Relaxed structures from a DFT study of a Si dangling bond (backed by one Ge, one O and one Si) near the interface of HfO2/SiO2 on Si0.75Ge0.25(001) strained to Si

They can include metastable forms and reference structures, such as a clean host or a free molecule. Learned potentials proposed many of the starting structures, and made any amorphous part.

A reaction's end (Ge22H4Hf33O130Si100, charge -1, net moment 1 μB), relaxed in r2SCAN:
289
Lattice="10.8885 0 0 0 10.8885 0 1.0626 -0.3853 38.1647" pbc="T T T"
O 2.858 2.793 0.058
O 8.329 8.161 0.102
Si 4.064 3.891 0.217
Si 9.491 9.301 0.191
Si 1.614 1.773 0.33
Si 2.022 7.09 0.293
Si 4.094 9.414 0.268
Si 7.224 7.009 0.399
Si 7.521 1.83 0.488
Si 9.165 3.598 0.477
Ge 2.855 0.084 1.532
Si 0.269 8.178 1.483
Si 8.537 0.081 1.631
Si 5.698 2.81 1.601
Si 3.093 5.537 1.634
Ge 5.612 8.214 1.625
Ge 8.331 5.422 1.721
Ge 0.09 2.787 1.76
Si 4.319 1.408 2.928
Si 9.837 6.829 2.942
Ge 1.582 4.243 2.993
Si 1.544 9.556 2.961
Ge 7.044 9.646 2.966
Si 6.941 4.128 3.124
Si 4.359 6.838 3.104
Si 9.79 1.325 3.17
Ge 8.438 8.195 4.335
Si 5.64 0.08 4.365
Ge 2.962 2.77 4.351
Si 8.369 2.75 4.419
Si 0.226 5.552 4.416
Si 2.936 8.235 4.361
Si 0.286 -0.009 4.463
Si 5.679 5.509 4.506
Si 6.999 1.408 5.748
Si 1.589 6.891 5.743
Si 1.617 1.404 5.795
Si 4.287 4.141 5.779
Si 9.761 4.143 5.76
Si 7.077 6.87 5.806
Si 4.311 9.587 5.758
Si 9.769 9.558 5.768
Ge 8.389 0.051 7.128
Si 0.242 2.788 7.132
Ge 5.636 2.753 7.147
Ge 2.934 5.525 7.146
Si 5.701 8.239 7.14
Si 2.992 0.078 7.16
Si 8.43 5.506 7.162
Ge 0.207 8.183 7.162
Si 9.77 1.44 8.5
Si 1.577 4.146 8.536
Ge 7.023 4.156 8.544
Si 4.368 6.86 8.505
Ge 1.596 9.602 8.535
Si 4.315 1.405 8.591
Si 9.745 6.833 8.587
Si 7.039 9.583 8.551
Si 5.722 0.066 9.939
Si 11.068 0.071 9.877
Si 2.975 2.836 9.907
Si 5.646 5.507 9.935
Si 11.11 5.473 9.93
Ge 3.02 8.209 9.917
Si 8.376 8.217 9.926
Ge 8.39 2.741 9.951
Si 1.568 1.448 11.138
Si 9.729 4.151 11.295
Si 1.629 6.817 11.255
Si 6.992 6.872 11.272
Si 4.399 9.597 11.292
Si 9.708 9.628 11.282
Si 7.027 1.388 11.412
Si 4.334 4.154 11.38
Si 0.434 8.412 12.402
Ge 3.027 0.198 12.499
Ge 11.081 2.705 12.572
Si 2.949 5.532 12.713
Ge 8.341 5.522 12.669
Si 8.353 -0.008 12.799
Si 5.714 2.793 12.806
Ge 5.686 8.2 12.759
H 10.465 7.661 13.684
Si 1.725 9.675 13.838
Ge 1.484 4.173 13.96
Si 9.774 1.342 14.063
Si 4.325 1.396 14.103
Si 7.061 4.172 14.202
Si 4.21 6.907 14.173
Ge 7.068 9.517 14.348
Si 9.58 6.537 14.402
Si 2.621 2.549 15.214
Si 0.554 0.19 15.272
Si 3.278 8.783 15.337
Si 8.779 2.982 15.387
Si 5.076 10.435 15.387
Si 5.779 5.767 15.483
Si 11.058 5.253 15.643
O 1.582 1.379 15.723
Si 8.145 7.776 15.718
O 9.951 3.947 15.993
O 6.794 6.918 16.054
O 3.036 3.287 16.607
O 8.109 2.188 16.667
O 11.184 10.237 16.673
H 5.315 -0.042 16.803
O 2.473 8.659 16.801
O 5.064 5.271 16.868
O 8.808 8.06 17.208
Si 1.249 9.332 17.644
Si 2.557 3.339 18.14
Si 7.827 2.66 18.181
O 6.428 3.475 18.169
O 9.955 5.866 18.244
O 1.03 3.903 18.308
Si 5.265 4.588 18.302
Si 9.756 7.469 18.382
O 11.189 8.22 18.352
O 2.663 1.849 18.747
O 9.181 3.404 18.725
O 3.783 4.169 18.846
Si 10.459 4.434 18.831
O 1.912 10.214 18.841
O 7.462 1.399 19.105
O 5.896 5.554 19.457
Si 2.031 0.707 19.67
O 9.007 7.728 19.838
O 11.421 1.237 20.052
O 6.652 10.014 20.161
Si 7.516 0.491 20.418
O 10.697 4.686 20.411
O 9.105 0.199 20.66
O 2.888 0.526 21.033
Si 6.348 5.152 20.959
Si 10.376 0.991 21.229
O 7.793 4.504 21.259
Si 9.172 7.956 21.425
Hf 5.972 8.745 21.474
O 5.251 4.118 21.602
O 6.344 6.617 21.685
O 7.035 1.181 21.795
O 3.215 5.722 21.839
O 10.316 8.932 21.827
Hf 9.681 4.42 21.995
O 10.008 2.372 22.081
O 4.118 8.193 22.07
O 7.817 8.519 22.246
O 2.813 3.106 22.328
O 9.302 6.54 22.274
O 1.517 7.665 22.333
Si 3.854 4.326 22.352
O 11.064 0.257 22.508
Si 2.979 7.148 22.547
O 5.376 10.229 22.739
Hf 3.108 0.997 22.931
O 11.258 4.774 23.322
Hf 0.675 9.209 23.316
Hf 7.549 6.588 23.501
O 2.572 9.922 23.466
Hf 6.549 0.813 23.681
O 4.867 1.911 23.735
O 1.574 1.782 23.919
O 3.812 4.554 24.015
O 6.436 4.959 23.992
Hf 10.415 1.51 24.121
O 8.827 4.826 24.137
O 8.383 1.941 24.172
O 3.314 7.163 24.223
O 5.849 7.568 24.218
Hf 1.817 3.795 24.341
Hf 4.419 9.154 24.29
O 11.434 7.798 24.845
Hf 10.401 6.002 24.894
O 10.611 10.572 24.904
O 8.698 7.417 24.955
O 6.199 10.111 25.052
O 3.695 0.299 25.236
Hf 7.475 3.565 25.179
Hf 5.008 5.879 25.152
O 10.972 3.036 25.43
O 1.35 5.447 25.636
O 6.548 1.635 25.701
Hf 4.51 2.161 25.869
O 2.691 2.982 26.073
O 5.56 3.972 26.109
Hf 2.131 7.282 26.18
O 3.69 8.736 26.198
O 6.672 6.24 26.492
O 3.732 5.985 26.679
O 8.579 9.74 26.686
O 9.764 5.966 26.774
Hf 6.797 -0.27 26.91
Hf 8.273 7.554 26.944
O 1.433 0.743 27.02
O 1.26 9.091 27.038
Hf 10.499 10.387 26.957
O 7.971 3.725 27.072
Hf 3 10.442 27.069
O 9.902 1.419 27.203
Hf 0.92 2.684 27.323
O 4.666 0.872 27.519
O 6.465 8.794 27.716
Hf 6.487 4.887 28.058
O 1.922 6.874 28.24
O 9.953 7.92 28.179
O 7.243 1.107 28.349
O 10.368 3.885 28.364
Hf 8.855 2.467 28.539
O 2.216 3.767 28.488
O 4.879 3.655 28.64
Hf 3.362 5.444 28.664
O 8.002 6.144 28.714
Hf 9.935 5.828 28.91
O 5.205 6.368 29.014
O 2.753 9.69 29.034
O 10.597 10.306 29.043
Hf 0.814 8.485 29.141
Hf 5.575 1.854 29.363
O 0.906 1.84 29.514
Hf 5.747 8.307 29.549
O 7.28 3.442 29.565
O 5.39 10.464 29.825
O 3.707 1.482 30.059
O 11.046 6.912 30.275
O 9.258 1.854 30.435
Hf 2.338 2.945 30.365
O 2.882 5.088 30.549
O 7.368 8.192 30.523
Hf 10.881 0.465 30.749
Hf 3.586 10.338 30.684
O 9.521 4.642 30.892
O 4.384 8.447 31.048
O 0.904 9.337 31.049
O 5.832 2.48 31.396
Hf 7.91 3.22 31.554
O 1.929 0.832 31.765
O 1.035 3.66 31.817
Si 10.557 4.479 32.112
Si 7.695 8.385 32.093
O 3.483 3.355 32.235
O 7.056 4.91 32.222
Hf 11.149 7.843 32.301
O 9.863 0.074 32.441
O 2.376 7.186 32.418
O 9.155 7.821 32.358
O 7.447 9.931 32.474
Hf 2.493 5.159 32.626
Si 4.817 2.578 32.673
O 7.785 1.683 32.786
O 11.216 5.788 32.78
O 6.481 7.57 32.904
O 3.196 9.815 32.86
O 4.248 1.092 33.041
Si 8.39 0.226 33.086
O 4.709 5.92 33.1
Hf 4.038 7.927 33.117
Si 2.734 0.453 33.153
O 9.731 3.567 33.209
Si 6.36 5.917 33.242
O 5.435 3.302 33.996
O 11.189 8.711 34.08
O 1.914 0.765 34.47
O 2.422 5.18 34.585
O 7.178 5.824 34.65
O 8.243 0.049 34.708
Si 9.963 3.422 34.873
O 3.399 7.594 34.969
O 11.494 2.872 35.194
O 8.769 2.495 35.407
O 9.627 4.905 35.406
O 9.25 7.463 35.378
O 3.476 2.54 35.464
Si 5.104 2.793 35.53
Si 10.747 8.135 35.516
Si 1.946 1.956 35.584
Si 8.481 6.055 35.61
Si 2.424 6.434 35.605
Si 7.79 1.227 35.719
O 6.177 1.554 35.667
O 11.804 6.966 35.875
O 10.815 9.222 36.749
O 5.447 3.801 36.764
O 1.859 1.277 37.047
O 2.844 5.873 37.071
O 7.872 5.992 37.11
O 8.123 0.772 37.219
H 5.808 9.6 37.223
H 10.721 3.642 37.319
O 4.05 7.925 37.946

A reaction's end (Ge22H4Hf33O130Si100, charge -1, net moment 1 μB), relaxed in HSE06:
289
Lattice="10.8885 0 0 0 10.8885 0 1.0626 -0.3853 38.1647" pbc="T T T"
O 2.84 2.756 0.089
O 8.312 8.127 0.139
Si 9.473 9.263 0.233
Si 4.041 3.852 0.255
Si 1.996 7.064 0.321
Si 4.064 9.386 0.31
Si 1.596 1.739 0.357
Si 7.202 6.981 0.432
Si 7.491 1.796 0.529
Si 9.125 3.556 0.528
Si 0.24 8.134 1.527
Ge 2.823 0.051 1.574
Si 5.666 2.77 1.639
Si 8.508 0.043 1.66
Si 3.063 5.504 1.656
Ge 5.582 8.177 1.658
Ge 0.062 2.746 1.788
Ge 8.294 5.385 1.763
Si 4.29 1.37 2.966
Ge 1.551 4.21 3.019
Si 9.807 6.783 2.984
Si 1.512 9.516 2.997
Ge 7.015 9.61 2.999
Si 4.329 6.797 3.134
Si 9.762 1.281 3.198
Si 6.903 4.087 3.162
Si 5.605 0.04 4.393
Ge 2.925 2.73 4.375
Si 8.341 2.707 4.434
Ge 8.4 8.149 4.366
Si 2.908 8.195 4.382
Si 0.193 5.504 4.452
Si 5.641 5.47 4.532
Si 0.255 10.835 4.486
Si 1.58 1.36 5.819
Si 6.97 1.366 5.763
Si 4.252 4.101 5.799
Si 9.726 4.091 5.789
Si 7.034 6.822 5.84
Si 1.56 6.852 5.765
Si 4.278 9.546 5.782
Si 9.74 9.513 5.788
Ge 8.351 0 7.134
Ge 5.604 2.712 7.148
Si 2.962 0.042 7.167
Si 0.2 2.728 7.156
Ge 2.899 5.479 7.162
Si 8.407 5.469 7.17
Ge 11.064 8.142 7.176
Si 5.649 8.19 7.163
Si 9.733 1.365 8.52
Si 1.531 4.101 8.543
Ge 6.993 4.12 8.539
Si 4.314 6.814 8.54
Ge 1.566 9.567 8.544
Si 4.287 1.364 8.589
Si 9.719 6.79 8.6
Si 7 9.532 8.556
Si 5.686 0.022 9.917
Si 11.026 0.002 9.896
Ge 8.354 2.691 9.936
Si 2.943 2.793 9.883
Si 11.09 5.442 9.934
Si 5.622 5.469 9.93
Ge 2.963 8.167 9.944
Si 8.357 8.182 9.924
Si 1.546 1.394 11.11
Si 4.303 4.112 11.34
Si 9.698 4.11 11.268
Si 1.555 6.799 11.313
Si 6.978 6.828 11.264
Si 9.689 9.543 11.333
Si 4.375 9.555 11.274
Si 6.994 1.332 11.382
Ge 2.955 0.105 12.476
Ge 11.049 2.651 12.521
Si 5.651 2.726 12.731
Si 2.977 5.533 12.68
Ge 8.328 5.475 12.659
Ge 5.68 8.182 12.728
Si 11.087 8.177 12.652
Si 8.334 -0.03 12.773
Si 1.639 9.591 13.844
Ge 1.559 4.069 13.857
Si 4.281 1.327 14.047
Si 9.761 1.312 14.043
Si 9.734 6.846 14.049
Si 6.978 4.1 14.122
Si 4.235 6.905 14.168
Ge 7.033 9.515 14.324
Si 2.633 2.494 15.199
Si 10.901 5.203 15.192
Si 0.544 0.174 15.263
Si 8.699 2.969 15.283
Si 3.256 8.769 15.313
Si 5.846 5.751 15.418
Si 5.047 10.41 15.358
Si 8.248 7.825 15.602
O 1.563 1.371 15.716
O 9.801 4.098 15.771
O 7.061 6.743 15.876
H 0.764 5.807 16.314
O 8.154 2.212 16.635
O 3.055 3.284 16.561
O 11.19 10.249 16.681
H 5.284 -0.055 16.77
O 5.144 5.376 16.849
O 2.479 8.656 16.799
O 8.894 8.061 17.11
Si 1.279 9.366 17.641
Si 7.866 2.709 18.137
Si 2.59 3.377 18.096
O 6.471 3.525 18.095
O 1.072 3.981 18.23
O 10.044 5.915 18.174
Si 5.315 4.639 18.259
Si 9.794 7.505 18.339
O 11.223 8.259 18.354
O 9.227 3.469 18.631
O 2.665 1.91 18.746
O 3.824 4.213 18.768
Si 10.504 4.486 18.791
O 1.956 10.264 18.814
O 7.499 1.479 19.101
O 5.932 5.569 19.443
Si 2.05 0.75 19.659
O 9.03 7.753 19.786
O 11.434 1.251 20.042
O 6.66 10.074 20.132
Si 7.529 0.545 20.399
O 10.711 4.703 20.372
O 9.114 0.239 20.638
O 2.908 0.574 21.016
Si 6.368 5.182 20.952
Si 10.385 1.019 21.217
O 7.809 4.532 21.25
Si 9.193 7.979 21.38
Hf 5.991 8.787 21.443
O 5.264 4.16 21.594
O 6.359 6.65 21.663
O 7.049 1.217 21.782
O 3.236 5.762 21.834
O 10.342 8.94 21.8
Hf 9.704 4.455 21.975
O 10.028 2.403 22.062
O 4.149 8.229 22.053
O 9.31 6.565 22.227
O 7.839 8.543 22.192
O 2.838 3.15 22.329
O 1.552 7.709 22.317
Si 3.874 4.37 22.352
O 11.053 0.277 22.497
Si 3.01 7.19 22.538
O 5.42 10.246 22.732
Hf 3.118 1.036 22.918
O 11.265 4.799 23.311
Hf 0.695 9.237 23.298
O 2.595 9.961 23.445
Hf 7.566 6.623 23.479
Hf 6.57 0.846 23.671
O 4.875 1.924 23.726
O 1.58 1.821 23.884
O 3.831 4.598 24.009
O 6.459 5.001 23.99
Hf 10.431 1.543 24.109
O 8.843 4.86 24.109
O 8.398 1.978 24.161
O 3.341 7.208 24.21
O 5.873 7.598 24.213
Hf 1.834 3.829 24.337
Hf 4.442 9.19 24.285
O 11.453 7.827 24.827
Hf 10.414 6.031 24.887
O 8.715 7.432 24.94
O 10.635 10.612 24.898
O 6.215 10.153 25.05
O 3.707 0.324 25.239
Hf 7.49 3.602 25.177
Hf 5.033 5.912 25.155
O 10.997 3.058 25.422
O 1.365 5.482 25.615
O 6.563 1.675 25.679
Hf 4.526 2.179 25.863
O 2.706 3.004 26.054
O 5.575 4.001 26.096
Hf 2.149 7.312 26.175
O 3.702 8.768 26.187
O 6.689 6.264 26.495
O 3.745 6.019 26.671
O 8.605 9.761 26.681
O 9.779 5.994 26.765
Hf 6.822 -0.247 26.91
Hf 8.295 7.573 26.942
O 1.455 0.767 27.022
O 1.277 9.116 27.038
Hf 10.524 10.423 26.954
O 7.977 3.748 27.072
Hf 3.017 10.463 27.078
O 9.926 1.45 27.209
Hf 0.933 2.705 27.324
O 4.688 0.897 27.511
O 6.497 8.826 27.724
Hf 6.505 4.913 28.062
O 1.938 6.896 28.23
O 9.969 7.928 28.182
O 7.255 1.138 28.339
O 10.381 3.91 28.361
Hf 8.868 2.493 28.545
O 2.236 3.78 28.482
O 4.903 3.681 28.638
Hf 3.375 5.463 28.659
O 8.02 6.169 28.707
Hf 9.952 5.853 28.911
O 5.212 6.396 29.008
O 2.769 9.712 29.043
O 10.617 10.322 29.032
Hf 0.826 8.503 29.143
Hf 5.591 1.877 29.367
O 0.916 1.863 29.521
O 7.295 3.46 29.573
Hf 5.762 8.334 29.556
O 5.403 10.487 29.816
O 3.724 1.506 30.056
O 11.061 6.927 30.271
O 9.263 1.863 30.428
Hf 2.35 2.966 30.368
O 2.888 5.098 30.539
O 7.373 8.212 30.537
Hf 10.888 0.478 30.748
Hf 3.608 10.365 30.692
O 9.541 4.64 30.916
O 0.891 9.349 31.049
O 4.411 8.482 31.06
O 5.848 2.492 31.407
Hf 7.925 3.234 31.568
O 1.941 0.837 31.761
O 1.059 3.677 31.828
Si 10.579 4.485 32.134
Si 7.712 8.399 32.104
O 3.506 3.379 32.224
O 7.069 4.916 32.248
Hf 11.159 7.858 32.319
O 9.876 0.092 32.44
O 2.397 7.205 32.423
O 9.171 7.834 32.352
O 7.469 9.942 32.487
Hf 2.514 5.178 32.629
Si 4.826 2.591 32.68
O 7.81 1.693 32.787
O 11.24 5.802 32.776
O 6.507 7.581 32.918
O 3.206 9.831 32.861
O 4.246 1.106 33.026
Si 8.409 0.239 33.096
O 4.731 5.946 33.105
Hf 4.053 7.945 33.135
Si 2.737 0.466 33.155
O 9.767 3.576 33.238
Si 6.379 5.932 33.261
O 5.423 3.297 34.017
O 11.173 8.709 34.102
O 1.914 0.775 34.467
O 2.446 5.196 34.582
O 8.26 0.058 34.714
O 7.185 5.835 34.669
Si 9.98 3.419 34.906
O 3.416 7.6 34.98
O 11.507 2.87 35.233
O 8.788 2.484 35.418
O 9.623 4.895 35.435
O 9.258 7.448 35.405
O 3.482 2.516 35.484
Si 10.749 8.125 35.542
Si 1.952 1.94 35.61
Si 5.106 2.774 35.552
Si 8.482 6.047 35.642
Si 2.441 6.44 35.615
Si 7.802 1.225 35.736
O 6.192 1.548 35.66
O 11.82 6.964 35.867
O 5.438 3.76 36.802
O 10.812 9.186 36.792
O 1.865 1.241 37.059
O 2.838 5.871 37.08
O 7.864 5.978 37.132
O 8.114 0.772 37.236
H 5.775 9.572 37.264
H 10.663 3.591 37.359
O 4.009 7.911 37.988

A reaction's end (Ge22H4Hf33O130Si100, charge -1, net moment 1 μB), relaxed in HSE06:
289
Lattice="10.8885 0 0 0 10.8885 0 1.0626 -0.3853 38.1647" pbc="T T T"
O 2.836 2.75 0.088
O 8.306 8.124 0.137
Si 4.038 3.846 0.244
Si 9.468 9.258 0.221
Si 1.591 1.733 0.346
Si 1.991 7.056 0.308
Si 4.058 9.38 0.296
Si 7.197 6.976 0.418
Si 7.487 1.789 0.513
Si 9.122 3.551 0.511
Si 0.235 8.127 1.514
Ge 2.818 0.045 1.562
Si 8.501 0.035 1.649
Si 5.662 2.761 1.629
Si 3.057 5.496 1.647
Ge 5.575 8.17 1.645
Ge 8.29 5.378 1.748
Ge 0.055 2.74 1.776
Si 4.284 1.364 2.956
Ge 1.544 4.202 3.006
Si 9.799 6.777 2.972
Si 1.506 9.51 2.984
Ge 7.007 9.602 2.985
Si 6.901 4.08 3.148
Si 4.322 6.791 3.122
Si 9.753 1.277 3.185
Si 5.6 0.03 4.386
Ge 2.918 2.726 4.367
Si 8.332 2.7 4.432
Si 0.186 5.495 4.443
Ge 8.39 8.144 4.357
Si 2.897 8.187 4.376
Si 5.636 5.459 4.525
Si 0.244 10.828 4.48
Si 1.572 1.356 5.809
Si 6.963 1.357 5.761
Si 4.243 4.095 5.794
Si 9.717 4.084 5.784
Si 1.551 6.843 5.759
Si 7.028 6.816 5.833
Si 4.27 9.536 5.774
Si 9.728 9.505 5.782
Ge 8.344 -0.009 7.141
Si 2.95 0.031 7.168
Ge 5.599 2.708 7.151
Si 11.081 2.72 7.158
Ge 2.891 5.475 7.167
Si 8.395 5.457 7.179
Ge 11.05 8.129 7.177
Si 5.64 8.182 7.165
Si 9.723 1.362 8.528
Si 1.518 4.098 8.544
Ge 1.553 9.554 8.541
Si 4.274 1.361 8.588
Ge 6.982 4.107 8.553
Si 4.309 6.808 8.55
Si 9.707 6.781 8.61
Si 6.994 9.516 8.558
Si 5.679 0.014 9.921
Si 11.016 -0.014 9.907
Si 2.922 2.79 9.89
Si 8.321 8.15 9.944
Ge 8.361 2.699 9.958
Si 11.069 5.417 9.959
Si 5.628 5.47 9.955
Ge 2.945 8.162 9.953
Si 1.531 1.391 11.12
Si 4.282 4.111 11.344
Si 9.64 4.148 11.321
Si 1.538 6.79 11.32
Si 7.019 6.759 11.326
Si 9.665 9.515 11.331
Si 4.363 9.552 11.277
Si 6.986 1.331 11.381
Ge 2.967 0.127 12.486
Ge 11.012 2.652 12.518
Si 5.651 2.739 12.727
Si 2.961 5.537 12.704
Ge 5.672 8.157 12.716
Si 11.096 8.192 12.652
Si 8.315 -0.054 12.775
Ge 8.508 5.632 12.833
Si 1.651 9.619 13.826
Ge 1.529 4.069 13.862
Si 4.3 1.34 14.047
Si 9.739 1.293 14.039
Si 6.992 4.136 14.041
Si 4.231 6.912 14.188
Ge 7.019 9.479 14.318
Si 10.224 7.211 14.597
Si 2.644 2.508 15.186
Si 8.612 2.933 15.242
Si 0.546 0.193 15.263
Si 10.913 5.127 15.316
Si 3.243 8.788 15.322
Si 5.877 5.741 15.395
Si 5.053 10.412 15.354
H 11.152 7.993 15.524
O 1.559 1.401 15.698
O 9.7 4.076 15.706
Si 8.263 7.856 15.684
O 7.122 6.707 15.825
O 3.069 3.301 16.546
O 8.1 2.196 16.62
O 11.193 10.324 16.707
H 5.299 -0.05 16.763
O 5.185 5.392 16.843
O 2.485 8.706 16.816
O 8.751 8.111 17.257
Si 1.264 9.402 17.643
Si 7.866 2.719 18.122
Si 2.597 3.404 18.078
O 6.464 3.524 18.123
O 10.074 5.959 18.145
O 1.079 4.006 18.222
Si 5.325 4.657 18.253
Si 9.774 7.539 18.373
O 11.187 8.321 18.372
O 9.229 3.505 18.577
O 2.674 1.937 18.733
O 3.826 4.246 18.753
Si 10.506 4.517 18.761
O 1.954 10.286 18.825
O 7.541 1.494 19.109
O 5.939 5.586 19.443
Si 2.059 0.779 19.647
O 9.05 7.724 19.847
O 0.559 1.29 20.04
O 6.69 10.082 20.139
Si 7.554 0.557 20.402
O 10.689 4.722 20.351
O 9.137 0.246 20.655
Si 6.372 5.192 20.949
O 2.923 0.603 21.003
Si 10.408 1.037 21.217
O 7.815 4.55 21.258
Si 9.203 7.982 21.427
Hf 6.006 8.791 21.436
O 5.267 4.17 21.59
O 6.363 6.655 21.671
O 7.063 1.229 21.782
O 3.238 5.775 21.833
O 10.33 8.966 21.848
Hf 9.712 4.467 21.967
O 10.038 2.415 22.069
O 4.163 8.237 22.063
O 7.838 8.539 22.221
O 2.837 3.166 22.323
Si 3.877 4.382 22.346
O 9.334 6.572 22.279
O 1.561 7.731 22.312
O 11.096 0.3 22.491
Si 3.016 7.204 22.537
O 5.441 10.245 22.729
Hf 3.119 1.053 22.903
O 11.27 4.806 23.308
Hf 0.713 9.257 23.308
O 2.616 9.978 23.442
Hf 7.562 6.619 23.489
Hf 6.576 0.851 23.665
O 4.876 1.923 23.721
O 1.593 1.836 23.894
O 3.835 4.604 24.005
O 6.457 4.995 23.996
Hf 10.441 1.557 24.105
O 8.845 4.858 24.121
O 8.406 1.977 24.166
O 3.34 7.215 24.21
O 5.873 7.594 24.229
Hf 1.841 3.842 24.337
Hf 4.453 9.195 24.282
O 11.459 7.84 24.828
Hf 10.414 6.042 24.876
O 8.713 7.437 24.947
O 10.645 10.625 24.894
O 6.222 10.155 25.048
Hf 7.495 3.603 25.18
Hf 5.033 5.911 25.158
O 3.716 0.327 25.253
O 11.001 3.066 25.422
O 1.364 5.492 25.611
O 6.564 1.677 25.677
Hf 4.527 2.181 25.859
O 2.711 3.016 26.056
O 5.578 4.003 26.106
Hf 2.151 7.318 26.172
O 3.705 8.772 26.186
O 6.691 6.265 26.498
O 3.743 6.021 26.673
O 8.612 9.765 26.679
O 9.785 6 26.761
Hf 6.831 -0.243 26.904
Hf 8.298 7.575 26.941
Hf 10.53 10.43 26.948
O 1.46 0.772 27.024
O 1.28 9.122 27.039
O 7.981 3.749 27.076
Hf 3.024 10.467 27.077
O 9.93 1.455 27.207
Hf 0.937 2.71 27.318
O 4.691 0.909 27.517
O 6.5 8.831 27.721
Hf 6.506 4.913 28.061
O 1.937 6.899 28.23
O 9.971 7.93 28.184
O 7.259 1.139 28.338
O 10.385 3.911 28.36
Hf 8.872 2.495 28.542
O 2.236 3.784 28.482
O 4.902 3.688 28.647
Hf 3.376 5.466 28.657
O 8.024 6.166 28.707
Hf 9.957 5.855 28.902
O 5.212 6.401 29.007
O 2.772 9.71 29.044
O 10.62 10.325 29.028
Hf 0.827 8.506 29.139
Hf 5.592 1.879 29.361
O 0.917 1.865 29.523
Hf 5.763 8.337 29.55
O 7.295 3.457 29.572
O 5.404 10.487 29.816
O 3.726 1.506 30.058
O 11.062 6.929 30.271
O 9.263 1.862 30.429
Hf 2.353 2.967 30.362
O 2.887 5.102 30.538
O 7.374 8.21 30.532
Hf 10.889 0.479 30.744
Hf 3.61 10.366 30.69
O 9.54 4.637 30.915
O 0.89 9.349 31.047
O 4.415 8.482 31.06
O 5.85 2.488 31.406
Hf 7.925 3.231 31.562
O 1.942 0.834 31.76
O 1.06 3.676 31.825
Si 10.579 4.482 32.13
Si 7.711 8.398 32.098
O 3.507 3.379 32.221
O 7.069 4.914 32.241
Hf 11.157 7.855 32.307
O 9.877 0.09 32.437
O 2.395 7.205 32.42
O 9.168 7.834 32.352
O 7.466 9.941 32.479
Hf 2.512 5.178 32.621
Si 4.825 2.589 32.674
O 7.81 1.694 32.789
O 11.238 5.8 32.774
O 6.506 7.58 32.913
O 3.208 9.83 32.862
O 4.245 1.107 33.029
Si 8.409 0.237 33.088
O 4.73 5.945 33.101
Hf 4.052 7.943 33.127
Si 2.737 0.464 33.151
O 9.769 3.572 33.236
Si 6.378 5.931 33.252
O 5.422 3.297 34.013
O 11.176 8.704 34.096
O 1.912 0.772 34.463
O 2.443 5.191 34.577
O 8.259 0.052 34.707
O 7.184 5.831 34.661
Si 9.979 3.415 34.899
O 3.416 7.596 34.976
O 11.506 2.868 35.232
O 8.79 2.479 35.418
O 9.622 4.89 35.434
O 9.258 7.443 35.401
O 3.48 2.512 35.484
Si 5.104 2.771 35.543
Si 10.75 8.121 35.532
Si 1.95 1.937 35.602
Si 8.481 6.043 35.631
Si 2.44 6.436 35.606
Si 7.801 1.221 35.724
O 6.19 1.546 35.656
O 11.821 6.963 35.87
O 5.435 3.755 36.796
O 10.807 9.183 36.784
O 1.861 1.237 37.052
O 2.837 5.862 37.071
O 7.859 5.974 37.121
O 8.109 0.762 37.225
H 10.664 3.587 37.346
H 5.77 9.567 37.251
O 4.003 7.905 37.98
